Relaxed structures from a DFT study of these cases:
- the reaction Al* + CH3CN(g) → Al(CH3CN)* at the added Al atom (originally bonded to 5 F) on α-AlF3(01-12) with one added AlF3 unit
- the reaction Al(CH3CN)* + 3 F* → AlF3(CH3CN)(g) at the added Al atom (originally bonded to 5 F) on α-AlF3(01-12) with one added AlF3 unit
- the reaction Al* + 3 F* → AlF3(g) at the added Al atom (originally bonded to 5 F) on α-AlF3(01-12) with one added AlF3 unit
- the reaction Al* + 3 F* + CH3CN(g) → AlF3(CH3CN)(g) at the added Al atom (originally bonded to 5 F) on α-AlF3(01-12) with one added AlF3 unit
- the etch reaction AlF3(s) + CH3CN(g) → AlF3(CH3CN)(g) of bulk AlF3 (R-3c)
- the added Al atom (originally bonded to 5 F) carrying 1 CH3CN on α-AlF3(01-12) with one added AlF3 unit

They can include metastable forms and reference structures, such as a clean host or a free molecule. Learned potentials proposed many of the starting structures, and made any amorphous part.

A slab (Al49C2F147H3N), relaxed in r2SCAN+rVV10 with the first 56 atoms held:
202
Lattice="13.872 0 0 0.5614 13.8607 0 0 0 32.5" pbc="T T F"
F 6.68 0.451 6
F 13.616 0.451 6.001
F 3.353 3.916 6
F 10.285 3.914 6.001
F 6.958 7.379 6.001
F 13.898 7.383 6
F 3.633 10.847 6
F 10.57 10.849 6.001
F 1.965 0.369 7.363
F 8.901 0.369 7.363
F 3.991 1.794 7.396
F 10.927 1.794 7.397
F 5.574 3.834 7.363
F 12.509 3.834 7.362
F 0.663 5.26 7.395
F 7.6 5.259 7.396
F 2.246 7.3 7.363
F 9.181 7.299 7.362
F 4.272 8.725 7.396
F 11.207 8.725 7.395
F 5.854 10.765 7.363
F 12.791 10.765 7.363
F 0.944 12.19 7.396
F 7.88 12.19 7.396
Al 0.153 0.141 7.579
Al 7.089 0.141 7.579
Al 3.762 3.606 7.579
Al 10.697 3.606 7.58
Al 0.434 7.072 7.579
Al 7.37 7.071 7.579
Al 4.042 10.536 7.579
Al 10.978 10.537 7.579
Al 3.605 0.18 7.966
Al 10.541 0.18 7.967
Al 0.277 3.646 7.966
Al 7.214 3.645 7.967
Al 3.886 7.111 7.966
Al 10.822 7.111 7.965
Al 0.559 10.576 7.966
Al 7.494 10.576 7.966
F 6.93 1.913 8.076
F 13.866 1.913 8.076
F 2.002 3.298 8.083
F 8.938 3.297 8.086
F 3.603 5.378 8.076
F 10.539 5.378 8.075
F 5.611 6.763 8.085
F 12.546 6.763 8.082
F 7.211 8.843 8.075
F 14.147 8.843 8.077
F 2.283 10.227 8.084
F 9.219 10.228 8.083
F 3.883 12.308 8.076
F 10.819 12.308 8.077
F 5.891 13.693 8.084
F 12.827 13.693 8.084
F 11.075 3.34 9.419
F 0.814 6.809 9.418
F 7.747 6.805 9.425
F 4.42 10.26 9.421
F 11.359 10.271 9.424
F 1.087 13.738 9.429
F 8.034 13.726 9.419
F 4.121 3.357 9.458
F 3.288 0.604 9.608
F 10.24 0.602 9.619
F 6.905 4.069 9.615
F 13.849 4.077 9.612
F 3.576 7.517 9.622
F 10.503 7.538 9.613
F 7.183 10.997 9.616
F 14.118 11.004 9.615
F 5.461 0.581 10.875
F 12.402 0.607 10.904
F 0.666 2.017 10.886
F 7.619 2.007 10.866
F 2.135 4.066 10.936
F 9.066 4.064 10.865
F 4.274 5.474 10.942
F 11.207 5.488 10.879
F 5.735 7.523 10.884
F 12.667 7.538 10.865
F 7.882 8.943 10.885
F 0.95 8.956 10.873
F 2.412 10.995 10.885
F 9.349 10.993 10.877
F 4.558 12.397 10.857
F 11.501 12.413 10.887
Al 7.218 0.273 11.132
Al 10.812 3.745 11.134
Al 0.549 7.216 11.129
Al 7.485 7.2 11.144
Al 4.164 10.664 11.136
Al 11.101 10.674 11.141
Al 0.28 0.28 11.154
Al 3.887 3.731 11.219
Al 3.744 0.265 11.325
Al 0.411 3.754 11.342
Al 10.957 7.214 11.348
Al 7.636 10.671 11.349
Al 10.688 0.283 11.358
Al 7.357 3.736 11.351
Al 4.021 7.204 11.364
Al 0.697 10.681 11.352
F 3.495 2.01 11.621
F 10.426 2.045 11.616
F 5.619 3.39 11.607
F 12.524 3.427 11.59
F 7.107 5.502 11.618
F 14.024 5.524 11.599
F 2.261 6.9 11.621
F 9.205 6.89 11.616
F 3.774 8.973 11.613
F 10.71 8.977 11.616
F 5.881 10.35 11.612
F 12.817 10.351 11.616
F 7.391 12.435 11.616
F 14.315 12.44 11.617
F 2.557 13.799 11.601
F 9.497 13.808 11.611
F 6.914 0.743 12.863
F 13.896 0.721 12.909
F 10.5 4.214 12.868
F 7.178 7.669 12.883
F 14.098 7.711 12.856
F 3.86 11.123 12.884
F 10.793 11.139 12.88
F 0.745 3.482 13.047
F 3.649 4.137 12.967
F 4.668 13.766 13.038
F 11.092 0.011 13.075
F 7.772 3.455 13.062
F 11.345 6.948 13.072
F 4.416 6.979 13.087
F 1.086 10.422 13.078
F 8.033 10.398 13.068
F 4.25 2.038 14.263
F 0.924 5.637 14.338
F 9.08 0.647 14.385
F 11.215 2.156 14.413
F 5.763 4.064 14.39
F 12.636 4.147 14.41
F 7.873 5.608 14.405
F 2.39 7.588 14.431
F 9.329 7.571 14.439
F 11.482 9.08 14.42
F 6.013 11.034 14.391
F 12.944 11.039 14.439
F 8.202 12.532 14.402
Al 7.349 0.41 14.503
Al 10.904 3.89 14.517
Al 7.583 7.338 14.531
Al 0.647 7.363 14.491
F 4.548 9.071 14.501
Al 4.274 10.807 14.532
Al 11.2 10.819 14.53
F 1.222 12.558 14.45
Al 0.382 0.446 14.589
F 2.143 0.627 14.574
Al 4.028 3.792 14.713
Al 3.939 0.362 14.82
Al 10.831 0.409 14.913
Al 0.53 3.893 14.87
Al 7.482 3.853 14.911
Al 4.152 7.295 14.925
Al 11.095 7.331 14.913
Al 0.837 10.809 14.919
Al 7.778 10.791 14.9
F 5.715 0.036 15.027
F 2.276 3.537 14.986
F 12.621 0.093 15.129
F 7.193 2.035 15.141
F 0.163 2.112 15.076
F 9.289 3.549 15.094
F 3.839 5.531 15.102
F 10.769 5.537 15.131
F 5.96 7.024 15.129
F 12.902 7.032 15.094
F 0.525 9.002 15.127
F 7.459 8.994 15.126
F 2.641 10.507 15.102
F 9.576 10.484 15.109
F 11.071 12.465 15.131
F 4.162 12.458 15.166
F 4.259 3.278 16.416
F 0.268 4.415 16.443
F 3.879 0.814 16.491
F 10.509 0.827 16.488
F 7.232 4.285 16.495
F 3.821 7.673 16.528
F 10.835 7.741 16.505
F 0.565 11.19 16.516
F 7.461 11.218 16.476
F 1.736 1.779 17.204
Al 3.302 2.249 17.585
H 2.315 7.062 18.077
N 2.688 3.991 18.296
H 0.676 6.353 18.289
C 2.251 5.037 18.463
C 1.708 6.352 18.646
F 4.169 1.762 18.896
H 1.729 6.621 19.702

A slab (Al49C2F147H3N), relaxed in r2SCAN+rVV10 with the first 56 atoms held:
202
Lattice="13.872 0 0 0.5614 13.8607 0 0 0 32.5" pbc="T T F"
F 6.68 0.451 6
F 13.616 0.451 6.001
F 3.353 3.916 6
F 10.285 3.914 6.001
F 6.958 7.379 6.001
F 13.898 7.383 6
F 3.633 10.847 6
F 10.57 10.849 6.001
F 1.965 0.369 7.363
F 8.901 0.369 7.363
F 3.991 1.794 7.396
F 10.927 1.794 7.397
F 5.574 3.834 7.363
F 12.509 3.834 7.362
F 0.663 5.26 7.395
F 7.6 5.259 7.396
F 2.246 7.3 7.363
F 9.181 7.299 7.362
F 4.272 8.725 7.396
F 11.207 8.725 7.395
F 5.854 10.765 7.363
F 12.791 10.765 7.363
F 0.944 12.19 7.396
F 7.88 12.19 7.396
Al 0.153 0.141 7.579
Al 7.089 0.141 7.579
Al 3.762 3.606 7.579
Al 10.697 3.606 7.58
Al 0.434 7.072 7.579
Al 7.37 7.071 7.579
Al 4.042 10.536 7.579
Al 10.978 10.537 7.579
Al 3.605 0.18 7.966
Al 10.541 0.18 7.967
Al 0.277 3.646 7.966
Al 7.214 3.645 7.967
Al 3.886 7.111 7.966
Al 10.822 7.111 7.965
Al 0.559 10.576 7.966
Al 7.494 10.576 7.966
F 6.93 1.913 8.076
F 13.866 1.913 8.076
F 2.002 3.298 8.083
F 8.938 3.297 8.086
F 3.603 5.378 8.076
F 10.539 5.378 8.075
F 5.611 6.763 8.085
F 12.546 6.763 8.082
F 7.211 8.843 8.075
F 14.147 8.843 8.077
F 2.283 10.227 8.084
F 9.219 10.228 8.083
F 3.883 12.308 8.076
F 10.819 12.308 8.077
F 5.891 13.693 8.084
F 12.827 13.693 8.084
F 11.075 3.339 9.419
F 0.815 6.809 9.418
F 7.747 6.805 9.425
F 4.419 10.26 9.421
F 11.358 10.271 9.424
F 1.087 13.738 9.429
F 8.034 13.727 9.419
F 4.121 3.357 9.458
F 3.288 0.604 9.608
F 10.24 0.603 9.619
F 6.905 4.069 9.615
F 13.849 4.076 9.612
F 3.576 7.518 9.622
F 10.502 7.539 9.613
F 7.182 10.998 9.615
F 14.118 11.004 9.615
F 5.461 0.581 10.876
F 12.402 0.606 10.905
F 0.667 2.017 10.886
F 7.619 2.007 10.867
F 2.136 4.066 10.937
F 9.066 4.064 10.866
F 4.274 5.475 10.942
F 11.207 5.488 10.878
F 5.735 7.523 10.884
F 12.667 7.538 10.864
F 7.882 8.943 10.886
F 0.949 8.956 10.872
F 2.412 10.995 10.885
F 9.349 10.992 10.877
F 4.558 12.397 10.857
F 11.501 12.413 10.886
Al 7.218 0.273 11.132
Al 10.812 3.745 11.134
Al 0.549 7.216 11.129
Al 7.485 7.2 11.144
Al 4.163 10.665 11.137
Al 11.101 10.674 11.14
Al 0.28 0.279 11.154
Al 3.888 3.731 11.219
Al 3.744 0.265 11.325
Al 0.411 3.754 11.343
Al 10.957 7.214 11.347
Al 7.636 10.672 11.348
Al 10.687 0.283 11.357
Al 7.357 3.736 11.352
Al 4.021 7.204 11.364
Al 0.696 10.681 11.351
F 3.496 2.011 11.621
F 10.426 2.044 11.616
F 5.62 3.39 11.607
F 12.524 3.427 11.59
F 7.107 5.501 11.618
F 14.024 5.524 11.599
F 2.261 6.9 11.621
F 9.205 6.89 11.616
F 3.773 8.973 11.613
F 10.71 8.977 11.616
F 5.881 10.35 11.612
F 12.816 10.351 11.616
F 7.391 12.435 11.615
F 14.315 12.44 11.618
F 2.557 13.798 11.601
F 9.497 13.808 11.611
F 6.916 0.742 12.864
F 13.897 0.721 12.909
F 10.502 4.215 12.868
F 7.177 7.668 12.882
F 14.098 7.71 12.856
F 3.859 11.123 12.884
F 10.791 11.141 12.88
F 0.744 3.481 13.048
F 3.65 4.138 12.966
F 4.666 13.766 13.039
F 11.092 0.009 13.075
F 7.773 3.456 13.063
F 11.347 6.946 13.07
F 4.416 6.981 13.087
F 1.085 10.42 13.077
F 8.032 10.398 13.068
F 4.251 2.038 14.263
F 0.924 5.636 14.337
F 9.081 0.645 14.388
F 11.216 2.155 14.408
F 5.764 4.066 14.39
F 12.637 4.146 14.416
F 7.874 5.608 14.408
F 2.39 7.587 14.431
F 9.329 7.572 14.434
F 11.48 9.081 14.416
F 6.011 11.034 14.389
F 12.942 11.039 14.434
F 8.201 12.531 14.407
F 1.222 12.557 14.45
Al 7.349 0.41 14.504
Al 10.905 3.89 14.517
Al 7.584 7.338 14.53
Al 0.646 7.361 14.491
F 4.547 9.072 14.504
Al 4.272 10.808 14.532
Al 11.198 10.819 14.529
Al 0.383 0.444 14.588
F 2.143 0.626 14.577
Al 4.03 3.793 14.712
Al 3.939 0.363 14.821
Al 10.833 0.41 14.912
Al 0.531 3.892 14.873
Al 7.484 3.853 14.911
Al 4.152 7.295 14.926
Al 11.094 7.332 14.911
Al 0.835 10.808 14.917
Al 7.776 10.79 14.901
F 5.715 0.036 15.027
F 2.278 3.536 14.985
F 12.622 0.091 15.128
F 7.194 2.036 15.14
F 0.163 2.111 15.077
F 9.29 3.546 15.094
F 3.839 5.532 15.101
F 10.768 5.537 15.13
F 5.961 7.023 15.128
F 12.901 7.032 15.095
F 0.525 9.001 15.126
F 7.459 8.993 15.124
F 2.639 10.509 15.102
F 9.574 10.485 15.11
F 11.071 12.466 15.133
F 4.162 12.459 15.167
F 4.264 3.281 16.415
F 0.275 4.415 16.445
F 3.88 0.817 16.492
F 10.519 0.834 16.488
F 7.237 4.284 16.497
F 3.821 7.672 16.529
F 10.83 7.745 16.501
F 0.557 11.188 16.513
F 7.451 11.21 16.476
F 1.74 1.792 17.202
Al 3.308 2.255 17.585
H 2.326 7.065 18.081
N 2.699 3.996 18.3
H 0.696 6.371 18.39
C 2.272 5.044 18.481
C 1.747 6.362 18.686
F 4.176 1.766 18.895
H 1.832 6.638 19.738

A slab (Al49C2F147H3N), relaxed in r2SCAN+rVV10 with the first 56 atoms held:
202
Lattice="13.872 0 0 0.5614 13.8607 0 0 0 32.5" pbc="T T F"
F 6.68 0.451 6
F 13.616 0.451 6.001
F 3.353 3.916 6
F 10.285 3.914 6.001
F 6.958 7.379 6.001
F 13.898 7.383 6
F 3.633 10.847 6
F 10.57 10.849 6.001
F 1.965 0.369 7.363
F 8.901 0.369 7.363
F 3.991 1.794 7.396
F 10.927 1.794 7.397
F 5.574 3.834 7.363
F 12.509 3.834 7.362
F 0.663 5.26 7.395
F 7.6 5.259 7.396
F 2.246 7.3 7.363
F 9.181 7.299 7.362
F 4.272 8.725 7.396
F 11.207 8.725 7.395
F 5.854 10.765 7.363
F 12.791 10.765 7.363
F 0.944 12.19 7.396
F 7.88 12.19 7.396
Al 0.153 0.141 7.579
Al 7.089 0.141 7.579
Al 3.762 3.606 7.579
Al 10.697 3.606 7.58
Al 0.434 7.072 7.579
Al 7.37 7.071 7.579
Al 4.042 10.536 7.579
Al 10.978 10.537 7.579
Al 3.605 0.18 7.966
Al 10.541 0.18 7.967
Al 0.277 3.646 7.966
Al 7.214 3.645 7.967
Al 3.886 7.111 7.966
Al 10.822 7.111 7.965
Al 0.559 10.576 7.966
Al 7.494 10.576 7.966
F 6.93 1.913 8.076
F 13.866 1.913 8.076
F 2.002 3.298 8.083
F 8.938 3.297 8.086
F 3.603 5.378 8.076
F 10.539 5.378 8.075
F 5.611 6.763 8.085
F 12.546 6.763 8.082
F 7.211 8.843 8.075
F 14.147 8.843 8.077
F 2.283 10.227 8.084
F 9.219 10.228 8.083
F 3.883 12.308 8.076
F 10.819 12.308 8.077
F 5.891 13.693 8.084
F 12.827 13.693 8.084
F 11.076 3.342 9.42
F 0.812 6.803 9.415
F 7.748 6.805 9.425
F 4.424 10.256 9.416
F 11.349 10.271 9.422
F 8.047 13.726 9.407
F 4.134 3.352 9.452
F 1.069 13.763 9.474
F 3.28 0.625 9.599
F 10.247 0.609 9.62
F 6.9 4.079 9.613
F 13.852 4.051 9.619
F 3.576 7.523 9.619
F 10.5 7.537 9.613
F 7.176 11.002 9.614
F 14.114 10.992 9.614
F 5.469 0.596 10.817
F 4.572 12.4 10.827
F 7.62 2.021 10.866
F 2.145 4.059 10.923
F 9.065 4.073 10.865
F 4.279 5.475 10.931
F 11.204 5.489 10.882
F 5.737 7.526 10.879
F 12.664 7.537 10.868
F 0.944 8.941 10.864
F 7.876 8.95 10.888
F 2.412 10.986 10.87
F 9.337 10.995 10.877
F 11.486 12.416 10.885
F 12.402 0.607 10.961
F 0.672 2.009 10.956
Al 7.214 0.282 11.108
Al 10.818 3.746 11.133
Al 0.548 7.208 11.13
Al 7.486 7.208 11.139
Al 4.156 10.672 11.127
Al 11.096 10.677 11.137
Al 3.89 3.732 11.2
Al 0.285 0.269 11.26
Al 3.753 0.267 11.294
Al 7.359 3.75 11.341
Al 10.956 7.218 11.347
Al 7.626 10.681 11.346
Al 10.687 0.287 11.357
Al 0.418 3.745 11.356
Al 4.019 7.21 11.355
Al 0.694 10.667 11.352
F 3.523 2.014 11.63
F 10.416 2.053 11.616
F 5.625 3.404 11.617
F 12.524 3.434 11.61
F 7.108 5.51 11.626
F 14.025 5.517 11.584
F 2.266 6.893 11.614
F 9.201 6.893 11.615
F 3.777 8.978 11.613
F 10.698 8.979 11.613
F 12.805 10.342 11.608
F 5.874 10.36 11.614
F 7.382 12.449 11.61
F 14.316 12.41 11.624
F 2.593 13.778 11.607
F 9.48 13.825 11.605
F 6.874 0.771 12.842
F 10.482 4.218 12.868
F 7.18 7.672 12.884
F 14.099 7.666 12.863
F 10.763 11.141 12.872
F 3.86 11.165 12.87
F 0.056 0.644 13.005
F 3.652 4.147 12.959
F 4.807 13.788 12.987
F 11.031 0.01 13.077
F 0.796 3.547 13.057
F 7.769 3.484 13.072
F 4.425 6.969 13.07
F 11.333 6.95 13.074
F 1.097 10.345 13.055
F 7.995 10.405 13.075
F 2.234 0.691 14.29
F 1.229 12.473 14.335
F 9.048 0.647 14.393
F 4.331 2.092 14.366
F 11.195 2.167 14.445
F 5.775 4.125 14.428
F 12.642 4.179 14.393
F 0.946 5.636 14.432
F 2.394 7.604 14.401
F 9.322 7.592 14.427
F 4.547 9.096 14.399
F 11.466 9.086 14.43
F 12.924 11.043 14.36
F 8.145 12.547 14.366
Al 7.319 0.415 14.46
Al 10.925 3.904 14.504
F 7.881 5.627 14.497
Al 0.649 7.36 14.512
Al 7.583 7.374 14.532
Al 4.24 10.824 14.519
Al 11.197 10.828 14.515
F 5.99 11.053 14.456
Al 3.898 0.372 14.71
Al 4.019 3.866 14.681
Al 0.461 0.361 14.828
Al 10.839 0.399 14.899
Al 0.537 3.864 14.883
Al 7.503 3.872 14.889
Al 4.145 7.35 14.894
Al 11.095 7.341 14.913
Al 0.82 10.818 14.893
Al 7.768 10.808 14.904
F 0.171 2.133 15.01
F 2.322 3.521 15.044
F 5.688 0.093 15.088
F 12.559 0.076 15.098
F 7.186 2.044 15.13
F 9.296 3.558 15.107
F 10.753 5.542 15.134
F 3.834 5.577 15.095
F 5.962 7.045 15.107
F 12.886 7.032 15.092
F 0.515 8.997 15.107
F 2.642 10.505 15.131
F 9.559 10.498 15.09
F 4.146 12.504 15.131
F 11.037 12.462 15.144
F 7.452 9.018 15.157
F 1.003 0.141 16.399
F 10.412 0.825 16.481
F 3.755 0.851 16.488
F 4.338 3.461 16.488
F 7.272 4.155 16.538
F 0.268 4.289 16.477
F 10.795 7.737 16.504
F 3.887 7.776 16.485
F 14.319 11.13 16.481
F 7.505 11.289 16.483
Al 4.179 2.13 17.555
H 9.079 1.624 17.663
N 5.971 1.832 18.01
C 7.097 1.981 18.194
C 8.49 2.144 18.434
H 8.71 3.213 18.39
F 3.275 2.33 18.883
H 8.742 1.737 19.415

A slab (Al49C2F147H3N), relaxed in r2SCAN+rVV10 with the first 56 atoms held:
202
Lattice="13.872 0 0 0.5614 13.8607 0 0 0 32.5" pbc="T T F"
F 6.68 0.451 6
F 13.616 0.451 6.001
F 3.353 3.916 6
F 10.285 3.914 6.001
F 6.958 7.379 6.001
F 13.898 7.383 6
F 3.633 10.847 6
F 10.57 10.849 6.001
F 1.965 0.369 7.363
F 8.901 0.369 7.363
F 3.991 1.794 7.396
F 10.927 1.794 7.397
F 5.574 3.834 7.363
F 12.509 3.834 7.362
F 0.663 5.26 7.395
F 7.6 5.259 7.396
F 2.246 7.3 7.363
F 9.181 7.299 7.362
F 4.272 8.725 7.396
F 11.207 8.725 7.395
F 5.854 10.765 7.363
F 12.791 10.765 7.363
F 0.944 12.19 7.396
F 7.88 12.19 7.396
Al 0.153 0.141 7.579
Al 7.089 0.141 7.579
Al 3.762 3.606 7.579
Al 10.697 3.606 7.58
Al 0.434 7.072 7.579
Al 7.37 7.071 7.579
Al 4.042 10.536 7.579
Al 10.978 10.537 7.579
Al 3.605 0.18 7.966
Al 10.541 0.18 7.967
Al 0.277 3.646 7.966
Al 7.214 3.645 7.967
Al 3.886 7.111 7.966
Al 10.822 7.111 7.965
Al 0.559 10.576 7.966
Al 7.494 10.576 7.966
F 6.93 1.913 8.076
F 13.866 1.913 8.076
F 2.002 3.298 8.083
F 8.938 3.297 8.086
F 3.603 5.378 8.076
F 10.539 5.378 8.075
F 5.611 6.763 8.085
F 12.546 6.763 8.082
F 7.211 8.843 8.075
F 14.147 8.843 8.077
F 2.283 10.227 8.084
F 9.219 10.228 8.083
F 3.883 12.308 8.076
F 10.819 12.308 8.077
F 5.891 13.693 8.084
F 12.827 13.693 8.084
F 11.076 3.342 9.42
F 0.812 6.803 9.415
F 7.747 6.805 9.425
F 4.424 10.255 9.416
F 11.349 10.271 9.423
F 8.047 13.726 9.408
F 4.134 3.352 9.452
F 1.069 13.763 9.474
F 3.279 0.625 9.599
F 10.247 0.609 9.62
F 6.9 4.079 9.613
F 13.851 4.051 9.619
F 3.576 7.523 9.619
F 10.499 7.537 9.613
F 7.175 11.002 9.614
F 14.113 10.992 9.614
F 5.468 0.596 10.817
F 4.571 12.399 10.828
F 7.619 2.021 10.866
F 2.145 4.059 10.922
F 9.065 4.073 10.865
F 4.278 5.475 10.932
F 11.203 5.489 10.882
F 5.737 7.526 10.879
F 12.663 7.536 10.868
F 0.943 8.94 10.864
F 7.875 8.949 10.888
F 2.411 10.985 10.87
F 9.336 10.995 10.877
F 11.485 12.415 10.885
F 12.401 0.607 10.961
F 0.671 2.009 10.956
Al 7.213 0.282 11.108
Al 10.817 3.746 11.133
Al 0.547 7.208 11.13
Al 7.485 7.208 11.139
Al 4.156 10.672 11.127
Al 11.095 10.676 11.138
Al 3.889 3.732 11.2
Al 0.284 0.269 11.26
Al 3.752 0.267 11.294
Al 7.358 3.749 11.341
Al 10.956 7.218 11.347
Al 7.625 10.681 11.346
Al 10.686 0.287 11.358
Al 0.417 3.745 11.356
Al 4.018 7.209 11.355
Al 0.694 10.666 11.353
F 3.522 2.014 11.63
F 10.415 2.053 11.616
F 5.624 3.404 11.617
F 12.523 3.434 11.61
F 7.107 5.509 11.626
F 14.025 5.517 11.584
F 2.265 6.893 11.614
F 9.2 6.892 11.615
F 3.776 8.978 11.613
F 10.697 8.978 11.613
F 12.804 10.342 11.608
F 5.874 10.359 11.614
F 7.381 12.449 11.61
F 14.315 12.41 11.624
F 2.592 13.778 11.607
F 9.48 13.825 11.605
F 6.873 0.77 12.842
F 10.481 4.217 12.868
F 7.179 7.671 12.884
F 14.098 7.666 12.863
F 10.762 11.14 12.872
F 3.859 11.164 12.87
F 0.055 0.644 13.005
F 3.651 4.147 12.959
F 4.805 13.788 12.987
F 11.03 0.01 13.077
F 0.795 3.546 13.057
F 7.768 3.483 13.072
F 11.332 6.949 13.074
F 4.424 6.968 13.07
F 1.096 10.345 13.055
F 7.994 10.405 13.075
F 2.233 0.691 14.29
F 1.227 12.473 14.336
F 9.046 0.646 14.394
F 4.329 2.092 14.366
F 11.193 2.167 14.445
F 5.773 4.124 14.429
F 12.64 4.178 14.392
F 0.945 5.635 14.432
F 2.393 7.604 14.402
F 9.321 7.591 14.427
F 4.545 9.095 14.399
F 11.464 9.085 14.431
F 12.922 11.042 14.36
F 8.144 12.546 14.367
Al 7.318 0.415 14.46
Al 10.923 3.903 14.504
F 7.88 5.626 14.497
Al 0.647 7.36 14.511
Al 7.582 7.373 14.533
Al 4.239 10.824 14.519
Al 11.196 10.827 14.516
F 5.989 11.052 14.456
Al 3.896 0.371 14.71
Al 4.017 3.866 14.682
Al 0.46 0.36 14.828
Al 10.838 0.398 14.9
Al 0.535 3.864 14.883
Al 7.502 3.871 14.89
Al 4.144 7.349 14.895
Al 11.094 7.34 14.913
Al 0.819 10.817 14.894
Al 7.766 10.807 14.905
F 0.169 2.133 15.009
F 2.32 3.521 15.045
F 5.686 0.092 15.089
F 12.558 0.075 15.098
F 7.184 2.043 15.13
F 9.294 3.557 15.107
F 10.752 5.541 15.134
F 3.833 5.576 15.096
F 5.96 7.044 15.107
F 12.885 7.031 15.092
F 0.513 8.997 15.107
F 2.641 10.504 15.131
F 9.557 10.497 15.09
F 4.144 12.503 15.131
F 11.036 12.461 15.144
F 7.451 9.017 15.157
F 1.001 0.141 16.399
F 10.411 0.823 16.482
F 3.752 0.85 16.488
F 4.336 3.46 16.488
F 7.27 4.155 16.538
F 0.265 4.29 16.476
F 10.795 7.736 16.505
F 3.886 7.775 16.485
F 14.317 11.129 16.481
F 7.503 11.288 16.484
Al 4.176 2.129 17.555
H 9.077 1.616 17.669
N 5.968 1.829 18.01
C 7.094 1.978 18.195
C 8.487 2.142 18.436
H 8.708 3.21 18.384
F 3.273 2.328 18.884
H 8.738 1.742 19.42
